Calculated properties

r2SCAN+rVV10 predicts that the ligand transfer O* + Hacnac → O-H* + acnac* (acnac = 4-iminopent-2-en-2-olate), which hands acnac to a top Hf atom (originally bonded to 5 O) on uncovered amorphous HfO2 surface (cell area 1.19 nm²) (remark: one patch of a glass that a learned potential made) has a product-state length of the new O-Hf bond of 1.98 angstrom and a product-state length of the new H-O bond of 1.05 angstrom.